DFT results

At the DFT (r2SCAN) level, α-cerium dicarbide shows a per-atom electron population of the occupied Ce(5d) states of 1.9, a DOS-weighted average of E − E_F over occupied Ce 5d states of -3.74 eV, a per-atom electron population of the occupied Ce(4f) states of 1.1, a DOS-weighted average of E − E_F over occupied Ce 4f states of -0.62 eV, a per-atom electron population of the occupied C(2p) states of 2.9 and a DOS-weighted average of E − E_F over occupied C 2p states of -4.36 eV.
At the DFT (r2SCAN) level, MgCo4Al8 [I4/mmm] shows an interband contribution to ε_2 at 0.5 eV of 124, an interband contribution to ε_2 at 0.75 eV of 62, an interband contribution to ε_2 at 1 eV of 35, an interband contribution to ε_2 at 1.25 eV of 20, an interband contribution to ε_2 at 1.5 eV of 14 and an interband contribution to ε_2 at 2 eV of 10.
According to DFT (r2SCAN), trigonal Ba₂AlSn₂F₁₁ [P3₂, no. 145] has an energy above hull (E_hull) of 48 meV/atom, an E_coh per atom of 4.93 eV atom⁻¹, a mass density of 4.81 g/cc and a DFT+SOC formation energy of -3.433 eV atom⁻¹.
At the r2SCAN+rVV10 shifted to the HSE06 gap level, monoclinic KAgSc₂Br₈ [P2/m, no. 10] shows a refractive index in the long-wavelength limit of 1.95, a high-frequency dielectric constant of 3.82, a n(589 nm) of 2.03, a birefringence in the long-wavelength limit of 0.147, a birefringence Δn at 589 nm of 0.182 and an Abbe's number of 17.
At the DFT (r2SCAN) level, tetragonal La₂Ag₃ZnGa₄ [P4̄m2, no. 115] shows a per-atom electron population of the occupied Zn(3d) states of 9.9, a DOS-weighted average of E − E_F over occupied Zn 3d states of -7.30 eV, a per-atom electron population of the occupied Ga(4s) states of 1.3, a DOS-weighted average of E − E_F over occupied Ga 4s states of -6.30 eV, a per-atom electron population of the occupied Ga(4p) states of 2.5 and a DOS-weighted average of E − E_F over occupied Ga 4p states of -2.39 eV.
According to DFT (r2SCAN), tetragonal V₄WCr₅ [P4/mmm, no. 123] has an elastic stiffness constant C11 of 339 GPa, an elastic stiffness constant C12 of 78.3 GPa, an elastic stiffness constant C13 of 79.7 GPa, an elastic stiffness constant C33 of 308 GPa, an elastic stiffness constant C44 of 49.9 GPa and an elastic stiffness constant C66 of 61.2 GPa.
According to r2SCAN+rVV10 shifted to the HSE06 gap, orthorhombic K₅AuO₂I₂ [Pbam, no. 55] has a refractive index in the long-wavelength limit of 1.82, a high-frequency dielectric constant of 3.33, a n(589 nm) of 1.87, a birefringence in the long-wavelength limit of 0.042, a birefringence Δn at 589 nm of 0.050 and an Abbe's number of 25.
At the DFT (r2SCAN) level, orthorhombic Cr₂IrB₂ [Immm, no. 71] shows a modulus of the boron nuclear quadrupole coupling e²Qq/h of 0.941 MHz and a max. NQR freq. (B) of 0.471 MHz.
At the r2SCAN+U level, trigonal KPu₂Cl₆ [P3̄1m, no. 162] shows a minimum Pu–Cl interatomic distance of 2.81 angstrom and a minimum K–Cl interatomic distance of 3.17 angstrom.
At the DFT (r2SCAN) level, NiPd4AlAs [P4/mmm] shows a real part ε_1 of the complex permittivity for 633 nm light of -11 and an imaginary part of the dielectric function at 633 nm of 21.
According to DFT (r2SCAN), orthorhombic MgZn₂Al₃ [Immm, no. 71] has a K_0 of 73 GPa.
According to DFT (r2SCAN), tetragonal SrMnIrSi₂ [I4̄m2, no. 119] has a real part ε_1 of the complex permittivity for 633 nm light of 3.9 and an imaginary part of the dielectric function at 633 nm of 15.